Computed values

[DFT-r2SCAN] BaSnS₃ (C2/m): strong-absorption onset (α = 10 μm⁻¹) = 3.037 eV, reflectivity at 589 nm = 18.81 %, refractive index at 589 nm = 2.532, extinction coefficient κ (λ = 589 nm) = 0.000, refractive index at 193 nm = 2.364, extinction coefficient κ (λ = 193 nm) = 1.666
[HSEsol] Sc₃GaO (101̄0) (P6₃/mmc), thickness t = 21.0 Å: computed band gap E_g = 0.00 eV
[TM] SnSb2Te4 (R-3m), I substituting for Te (3-fold site), 1 in 16 (remark: doubtful: it includes the strain energy of another functional's geometry): substitution energy = 0.24 eV
[DFT-PBEsol] HfCoAl₂ (0 0 1) (Cmcm), thickness t = 6.6 Å: average DOS within approximately ±0.2 eV of the Fermi level = 0.740 states/eV per atom
[rVV10] Ta₅WAs₆ (Amm2) (remark: doubtful: it includes the strain energy of another functional's geometry): ΔE_mix vs. Cmcm WAs and Cmcm TaAs = -12.45 meV per atom
[DFT-r2SCAN] TiHf₂NbC₄ (P2/m): average DOS within approximately ±0.4 eV of the Fermi level = 0.228 states/eV per atom
[PET-MAD-S 1.6 (machine-learned potential)] BaIn2Te4 (I422), (100) surface, 4.2 Å film: surface formation energy = 0.22 J/m^2
[DFT-HSE06] Sc₅Co₂Au (Fmmm), neutral cobalt on the gold site, simulation box of 32 atoms: average DOS within approximately ±0.4 eV of the Fermi level = 0.628 states/eV per atom
[DFT-HSE06] Hf₄AuS₈ (0 0 1) (F4̄3m), thickness t = 5.2 Å: computed band gap E_g = 0.00 eV
[DFT-HSE06] perovskite ScVO₃, neutral fluorine at an interstitial site, 40-atom supercell, elemental reference states (remark: doubtful: it includes the strain energy of another functional's geometry): defect formation enthalpy ΔH_f = -0.54 eV
[DFT-r2SCAN] TiNi₂Sn (Fm3̄m), substitutional silicon on the tin site, 1-in-8 replacement: substitution energy = -1.01 eV
[DFT-r2SCAN] Mg4In3Cd (P4/mmm): cell volume per atom = 22.2 Å³ per atom
[r2SCAN+SOC] A15 Ta₃Au (Pm3̄n), substitutional hafnium on the tantalum site, 1-in-24 replacement: substitution energy = -0.34 eV
[MS1] Mg₃Se₂S (Pm): formation energy from the elements = -1.43 eV atom⁻¹
[DFT-r2SCAN] Mg₅Pt₃ (1 0 1) (I4/mcm), thickness t = 11.7 Å (remark: doubtful): average DOS within approximately ±0.2 eV of the Fermi level = 0.405 states/eV per atom
[DFT-HSE06] ordered ZnP₀.₅SbAs₀.₅ (Cc) (remark: doubtful: it includes the strain energy of another functional's geometry): formation energy from the elements = -0.04 eV atom⁻¹
[HSE03] Co₆Ga₅Ge (Cmmm): average DOS within approximately ±0.4 eV of the Fermi level = 0.334 states/eV per atom, spin polarization around the Fermi energy = -15.29 %, maximum atom-resolved spin moment = 0.994 Bohr magnetons
[DFT-r2SCAN] Ba₂MnTe₃ (Pnma), substitutional sulfur on the tellurium site (site 3 of 3), 1-in-24 replacement (remark: not the ground state): computed max. energy gap near E_F = 1.406 eV, computed HOMO-LUMO gap = 1.406 eV
[DFT-PBEsol] TlTaF6 (R-3), neutral Tl vacancy, 32-atom cell, from the pure elements: defect formation enthalpy ΔH_f = 4.08 eV
[DFT-PBEsol] UIrAl (101̄0) (P6̄2m), thickness t = 17.7 Å: average nearest-neighbour interatomic distance = 2.667 angstrom, film thickness measured between the outermost atomic centers = 16.40 angstrom, shortest nearest-neighbor distance = 2.533 angstrom
[DFT-PBEsol] Ni₃Cu₂Al (P3̄m1): compression modulus = 191 GPa
[DFT-r2SCAN] FrRb₂Br₃ (P3̄m1), neutral francium on the rubidium site, simulation box of 24 atoms: computed max. energy gap near E_F = 4.626 eV, computed HOMO-LUMO gap = 4.626 eV
[DFT-r2SCAN] CoPtNi₂Al₂ (P4mm), substitutional ruthenium on the cobalt site, 1-in-4 replacement: average DOS within approximately ±0.4 eV of the Fermi level = 0.653 states/eV per atom, spin polarization around the Fermi energy = -19.19 %, maximum atom-resolved spin moment = 1.785 Bohr magnetons
[DFT-PBEsol] 2H delafossite YCuO₂, substitutional cobalt on the copper site, 1-in-8 replacement: cell spin magnetic moment = 2 Bohr magnetons, maximum atom-resolved spin moment = 1.870 Bohr magnetons